Zr4IrPd in P4/mcc by r²SCAN -> bare intraband plasma frequency ħω_p 2.48 eV, lowest unscreened intraband plasma energy over electric-field directions 2.33 eV, lowest plasmon energy ħω_pl 9.07 eV, plasmonic FOM (−Re ε/Im ε) at 633 nm 0.24, solar absorptance of an opaque sample 37 %, T_lum (film thickness 10 nm) 23 %
La2Ir3ZnSb4 in P-4m2 by r²SCAN -> bare intraband plasma frequency ħω_p 3.95 eV, lowest unscreened intraband plasma energy over electric-field directions 2.52 eV, lowest plasmon energy ħω_pl 15.31 eV, solar absorptance of an opaque sample 49 %, T_lum (film thickness 10 nm) 33 %, bandwidth of hyperbolic dispersion 0.00 eV
Ti2MnPt in Fm-3m by r²SCAN -> bare intraband plasma frequency ħω_p 5.03 eV, lowest plasmon energy ħω_pl 12.78 eV, plasmonic FOM (−Re ε/Im ε) at 633 nm 0.32, solar absorptance of an opaque sample 37 %, T_lum (film thickness 10 nm) 28 %, average interband ε₂ between 800 and 2500 nm 43
Mg2Pt4AlSi3 in P-4m2 by r²SCAN -> bare intraband plasma frequency ħω_p 4.77 eV, lowest unscreened intraband plasma energy over electric-field directions 4.53 eV, lowest plasmon energy ħω_pl 19.02 eV, plasmonic FOM (−Re ε/Im ε) at 633 nm 0.35, solar absorptance of an opaque sample 37 %, T_lum (film thickness 10 nm) 30 %
Zn2Ga8Sn in Cmmm by r²SCAN -> bare intraband plasma frequency ħω_p 6.19 eV, lowest unscreened intraband plasma energy over electric-field directions 5.90 eV, lowest plasmon energy ħω_pl 13.34 eV, plasmonic FOM (−Re ε/Im ε) at 633 nm 0.99, solar absorptance of an opaque sample 21 %, T_lum (film thickness 10 nm) 13 %
Ca2PdIn8 in P4/mmm by r²SCAN -> bare intraband plasma frequency ħω_p 5.47 eV, lowest unscreened intraband plasma energy over electric-field directions 4.74 eV, lowest plasmon energy ħω_pl 11.51 eV, plasmonic FOM (−Re ε/Im ε) at 633 nm 1.1, solar absorptance of an opaque sample 23 %, T_lum (film thickness 10 nm) 20 %
V5Ru6Ir in Immm by r²SCAN -> bare intraband plasma frequency ħω_p 3.23 eV, lowest unscreened intraband plasma energy over electric-field directions 2.55 eV, lowest plasmon energy ħω_pl 10.96 eV, solar absorptance of an opaque sample 34 %, T_lum (film thickness 10 nm) 7 %, bandwidth of hyperbolic dispersion 0.00 eV
Ca2Ir3PdSn4 in P-4m2 by r²SCAN -> bare intraband plasma frequency ħω_p 3.71 eV, lowest unscreened intraband plasma energy over electric-field directions 2.52 eV, lowest plasmon energy ħω_pl 12.83 eV, plasmonic FOM (−Re ε/Im ε) at 633 nm 0.73, solar absorptance of an opaque sample 37 %, T_lum (film thickness 10 nm) 39 %
La6SnSe5 in C2/m by r2SCAN+rVV10 -> bare intraband plasma frequency ħω_p 3.65 eV, lowest unscreened intraband plasma energy over electric-field directions 3.54 eV, lowest plasmon energy ħω_pl 1.38 eV, width of the transparent window on the high-energy side of the plasmon 0.00 eV, solar absorptance of an opaque sample 57 %, T_lum (film thickness 10 nm) 56 %
Zr2Te3 in C2/m by r2SCAN+rVV10 -> bare intraband plasma frequency ħω_p 3.35 eV, lowest unscreened intraband plasma energy over electric-field directions 2.68 eV, lowest plasmon energy ħω_pl 17.29 eV, solar absorptance of an opaque sample 57 %, T_lum (film thickness 10 nm) 51 %, bandwidth of hyperbolic dispersion 0.00 eV
LiCa2Ge3 in Pnnm by r²SCAN -> bare intraband plasma frequency ħω_p 2.64 eV, lowest unscreened intraband plasma energy over electric-field directions 0.66 eV, lowest plasmon energy ħω_pl 13.85 eV, solar absorptance of an opaque sample 58 %, T_lum (film thickness 10 nm) 29 %, bandwidth of hyperbolic dispersion 0.78 eV
Ba10Bi4O3 in I4/mmm by r2SCAN+rVV10 -> bare intraband plasma frequency ħω_p 2.04 eV, lowest unscreened intraband plasma energy over electric-field directions 1.00 eV, lowest plasmon energy ħω_pl 7.50 eV, solar absorptance of an opaque sample 68 %, T_lum (film thickness 10 nm) 50 %, bandwidth of hyperbolic dispersion 0.00 eV